According to BLYP, the (0001) surface of Ir3Rh [P63/mmc] (11.0 Å film) has a work function φ of 5.2 eV. At the vdW-DF-cx level, the (110) surface plane of MgRhCuSn [#216] (t_film = 4.4 Å) shows a work function φ of 3.4 eV. At the DFT-PBEsol level, the (010) surface plane of ScRhGe [#62] (t_film = 4.1 Å) shows a work function φ of 4.1 eV. At the HISS level, the (110) surface plane of Rb4Hg2O [#12] (t_film = 8.2 Å) shows a work function φ of 1.8 eV. According to DFT-HSE06, the (001) surface plane of FeZn2 [#63] (t_film = 4.2 Å) has a work function φ of 4.4 eV. At the DFT-HSE06 level, the (001) surface plane of Mg2Au9 [#12] (t_film = 6.2 Å) shows a work function φ of 4.8 eV. At the DFT-PBEsol level, the (110) surface plane of α-CV2 (t_film = 7.1 Å) shows a work function φ of 3.2 eV. At the rVV10 level, a two-dimensional (2D) nanosheet of TiNbSe [#129] (2 monolayers) shows a work function φ of 4.5 eV. At the DFT-PBEsol level, the (010) surface of Mg2Rh [Cmcm] (13.6 Å film) shows a work function φ of 3.7 eV. According to DFT-r2SCAN, the (11-20) surface plane of MgTi4InN2 [#187] (t_film = 4.6 Å) has a work function φ of 3.6 eV. According to rev-vdW-DF2, the (101) surface plane of ordered Ba0.8Sr0.2Zn [#123] (t_film = 11.6 Å) has a work function φ of 3.0 eV. According to DFT-r2SCAN, the (0001) surface plane of Sc2Hf2Zr [#166] (t_film = 13.0 Å) has a work function φ of 4.3 eV. According to r2SCAN+rVV10, the (101) surface plane of Sc3CoCu2 [#123] (t_film = 9.0 Å) has a work function φ of 3.5 eV. At the rVV10 level, a two-dimensional (2D) nanosheet of NbFeSe2 [#14] (2 monolayers) shows a work function φ of 4.8 eV. At the DFT-HSE06 level, a (101)-oriented film of Nb2Cu (thickness of about 8 Å, with substitution of the outermost Cu by Ni) shows a work function φ of 4.2 eV. At the DFT-PBEsol level, aluminum at the platinum position (Al_Pt) (site 1 of 2) in a sheet of ordered Hf0.5Ti0.5PtSe4 (1 out of 4) shows a work function φ of 5.5 eV. According to DFT-PBEsol, the (110) surface plane of Sr2AgBi [#225] (t_film = 5.6 Å) (remark: doubtful) has a work function φ of 2.9 eV. According to DFT-HSE06, the (100) surface plane of LaPtAuAl2 [#129] (t_film = 6.6 Å) has a work function φ of 3.8 eV. According to DFT-PBEsol, the (101) surface plane of La2SbO2 [#139] (t_film = 3.8 Å) (remark: doubtful: the cells may differ in a second way, such as a distortion that only some of them made, so their differences needn't come from the stated change) has a work function φ of 3.3 eV. According to DFT-HSE06, the (10-10) surface plane of HfIrIn [#189] (t_film = 8.8 Å) has a work function φ of 4.2 eV. According to DFT-PBEsol, the (10-10) surface plane of V3Mo3Si2 [#155] (t_film = 5.8 Å) has a work function φ of 4.2 eV. According to r2SCAN+SOC, the (11-20) surface plane of La2Zr3Zn2 [#160] (t_film = 10.2 Å) has a work function φ of 3.2 eV. According to WC, the (100) surface of MnCoSn4 [I422] (12.9 Å film) has a work function φ of 4.1 eV. At the r2SCAN+D3(BJ) level, a two-dimensional (2D) nanosheet of ZrNiBi [#63] (1 monolayer) shows a work function φ of 4.2 eV. According to DFT-HSE06, the (100) surface plane of IrGe [#62] (t_film = 11.1 Å) has a work function φ of 4.9 eV. At the DFT-r2SCAN level, the (100) surface plane of Co3Ga2Ge2 [#71] (t_film = 3.9 Å) shows a work function φ of 4.8 eV. At the r2SCAN+SOC level, the (11-20) surface plane of ScZrN2 [#166] (t_film = 11.2 Å) shows a work function φ of 2.5 eV. At the HSE12s level, the (010) surface plane of ZrIrGa2 [#63] (t_film = 9.7 Å) shows a work function φ of 3.8 eV. At the DFT-HSE06 level, the (100) surface of BaAg4Sb2 [P42/mnm] (4.2 Å film) shows a work function φ of 4.0 eV. At the DFT-HSE06 level, the (110) surface plane of Ba2SrGa [#123] (t_film = 5.8 Å) shows a work function φ of 2.5 eV. According to vdW-DF3-opt1, the (100) surface plane of MgPd8 [#139] (t_film = 16.5 Å) has a work function φ of 5.0 eV. According to DFT-r2SCAN, the (001) surface of Ti4PdS8 [I-4m2] (9.9 Å film) (remark: doubtful) has a work function φ of 5.5 eV.